Computed values

Calculations on the band of the bend of OH bonded to Ga and In (the higher in wavenumber of 2 such; one mode per cell) at the reacting site before the step O-GaMe2* + H2O → O-GaMe(OH)* + CH4 (earlier: GaMe3 binds at O-H and loses Me as CH4) on InGaZnO₄ (amorphous, surface OH: 6.9 nm⁻²) (cell covering 1.2 square nanometres) with r²SCAN+rVV10 (remark: not checked against measurements; one small patch, and a learned potential made the glass) yield an infrared intensity (per cell, field normal to the surface) of 11 km/mol.
With r²SCAN with semicore states, we obtain for an O atom (bonded to 4 In at 2.14 to 2.25 Å) in amorphous indium gallium zinc oxide with an atomic ratio of In:Ga:Zn = 4:1:1 (no defects, quench #6) (remark: such values missed their lab check; a learned potential made the glass) a quadrupole coupling C_Q of ¹⁷O of 1.72 MHz.
Calculations on an Al atom (in CH3AlClO3; bonded to C and Cl, and to 3 O of the surface) of the adsorbed product of the step O-AlMeCl* + O3 → O-AlCl(CH2-OOOH)* (earlier: AlMe2Cl monomer binds at O-H and loses Me as CH4) on hydroxylated α-Al₂O₃(0001) surface with 15.3 bridging OH groups per nm² (adsorbate coverage of 0.73 per nm²) with r²SCAN on r²SCAN+rVV10 geometries (remark: the product may have lower forms) yield a Bader charge of Al (ground state) of 2.43 e, a Bader charge of Al (with the core hole, counting its charge) of 2.66 e and an adsorbate's gain of Bader electrons with the core hole (which overstates the charge transfer) of 0.32.
With PBEsol ΔSCF on HSE06 geometries, we obtain for an O atom (bonded to 1 P at 1.61 Å and 1 Si at 1.64 Å with an angle of 140°; bonded to the added P; 0.8 Å into the amorphous SiO2 from the interface) at a Ge dangling bond (backed by two Ge and one O) with P in place of the Ge (charge 0; 0.6 Å into the Ge from the interface) in a stack of SiO₂/Ge(001) (remark: atoms' shifts narrowly missed their lab check; one small model of the interface) a core-level O 1s binding-energy shift (relative to the same atom without the defect) of 0.93 eV, an initial-state part of the O 1s shift (relative to the same atom without the defect) of 0.96 eV and a final-state (screening) part of the O 1s shift (relative to the same atom without the defect) of -0.03 eV.